Simulation summary

When tantalum vanadium carbide (TaV2C2) (R-3m, No. 166) is calculated with AM05, the average DOS within approximately ±0.2 eV of the Fermi level is 0.523 states/eV per atom.
We ran DFT (LDA) on Cs2SiCl5Br (I4mm, No. 107) and found that its average electron effective mass is 0.75 m0.
We ran DFT (LDA) on yttrium scandium indium nitride (YScIn2N4) (I4/mmm, No. 139) and found that its minimum optical phonon frequency ω_min at the Γ point (imaginary modes negative) is 63.31 1/cm.
We ran DFT-HSE06 on Ca2K2I5Br (Amm2, No. 38) and found that its ρ is 3.629 g/cm^3, its mean nearest-neighbor separation is 3.139 angstrom, its cell parameter a is 11.32 angstrom, its b-axis length is 4.596 angstrom, its unit-cell edge length c is 15.35 angstrom and its mean Br–neighbor distance (2 nearest neighbors) is 2.909 angstrom.
We ran MACE-MPA-0 (machine-learned potential) on the Ta-Nb-Mn compound TaNbMn (Imma, No. 74) and found that its minimum optical phonon frequency ω_min at the Γ point (imaginary modes negative) is 74.60 1/cm.
When In3SbTe2 (Immm) (at 1 GPa) is calculated with vdW-DF2, the average DOS within approximately ±0.2 eV of the Fermi level is 0.386 states/eV per atom.
When the Ru-Ni-Ag compound RuNiAg2 (Fm-3m, No. 225) is calculated with LDA (VWN), the average DOS within approximately ±0.2 eV of the Fermi level is 0.749 states/eV per atom, the Fermi velocity averaged over the Fermi surface is 2.598 10⁵ m/s, the near-E_F spin polarization is -44.03 % and the largest single-site spin moment (m_max) is 1.375 μB.
We ran PBEsol on HSE06 bands+SOC on zirconium titanium platinum silicide (ZrTiPt2Si2) (P-4m2, No. 115) (biaxial ε_∥ = -4.5%, (001) plane) and found that its electron mobility (directional average, 300 K) is 287.1 cm² V⁻¹ s⁻¹, its average in-plane electron mobility at 300 K (strain plane) is 343.4 cm² V⁻¹ s⁻¹, its μ_e at 300 K (⊥ strained plane) is 174.6 cm² V⁻¹ s⁻¹, its isotropically averaged hole mobility (T = 300 K) is 236.8 cm² V⁻¹ s⁻¹, its μ_p (∥ strained plane, avg., 300 K) is 260.6 cm² V⁻¹ s⁻¹ and its out-of-plane hole mobility at 300 K (normal to the strain plane) is 189.2 cm² V⁻¹ s⁻¹.
We ran BLYP on strontium mercury fluoride (SrHgF4) (P4/mmm, No. 123) (remark: doubtful: the cell is unstable against strain in DFT) and found that its C44 is 3.27 GPa and its ν_H is 0.425.
We ran DFT-PBEsol on manganese vanadium sulfide (MnV2S4) (P-1, No. 2) (remark: not the ground state; doubtful) and found that its ρ is 4.702 g/cm^3, its mean nearest-neighbor separation is 2.314 angstrom, its cell parameter a is 3.179 angstrom, its b-axis length is 5.768 angstrom and its unit-cell edge length c is 6.281 angstrom.
We ran DFT-r2SCAN on molybdenum tin antimonide (Mo2Sn3Sb) (Fmm2, No. 42) and found that its minimum optical phonon frequency ω_min at the Γ point (imaginary modes negative) is 107.7 1/cm.
When magnesium thallium bismuth chloride (MgTlBiCl6) (P312, No. 149) (biaxial ε_∥ = +1.2%, (11-20) plane) is calculated with DFT-HSE06, the computed band gap is 4.6 eV.